First-principles data

Formula, Symmetry, Case, Functional, Remark, Result
ZrAg2Cs2Se4, No. 21, -, PBEsol, doubtful, electron effective mass 0.33 electron masses
PoSbBr, P3m1, -, r²SCAN+D3(BJ), -, bulk modulus 28 GPa
AuCsSe2, No. 127, under 1.5 GPa pressure, HSE06, -, change in volume -6.770 %
Ba2CuO2F, R-3m, -, PBEsol, -, static dielectric constant 12.6